Computed values

According to TASK on r2SCAN geometries, P42/mnm SnO2 containing 5.7×10²⁰ H atoms/cm³ in place of 1.04% of the O atoms (periodic charge-neutral doping, pristine r2SCAN lattice constants, SOC not included) (remark: the same calculation in HSE06 missed its lab check) has a theoretical shift in bandgap energy from the undoped to the doped crystal (host-like band edges) of 0.101 eV.

According to TASK on r2SCAN geometries, In-site-doped InP (F-43m) with 7.3×10²⁰ Cd atoms per cm³ (3.7% of that sublattice) (without spin-orbit coupling, r2SCAN+rVV10 cell size and shape kept as before doping, periodically spaced neutral dopants) (remark: the same calculation in HSE06 missed its lab check) has a theoretical shift in bandgap energy from the undoped to the doped crystal (host-like band edges) of -0.044 eV.

According to TASK on r2SCAN geometries, InGaZnO4 (space group R3m) with 4% Ti substitution on the Ga sublattice (4.9×10²⁰ cm⁻³) (gallium and zinc occupying different crystal layers, neutral dopant superlattice, r2SCAN cell parameters of the undoped host, SOC excluded) (remark: the same calculation in HSE06 missed its lab check) has a theoretical shift in bandgap energy from the undoped to the doped crystal (host-like band edges) of 0.031 eV.

According to r²SCAN, β-Ga2O3 (C2/m) with In on 4.17% of the Ga sites (1.6×10²¹ cm⁻³) (periodic array of neutral dopants, site beside 6 O, at the undoped r2SCAN lattice, site symmetry m, no spin-orbit coupling) (remark: the same calculation in HSE06 missed its lab check) has a theoretical shift in bandgap energy from the undoped to the doped crystal (host-like band edges) of 0.029 eV.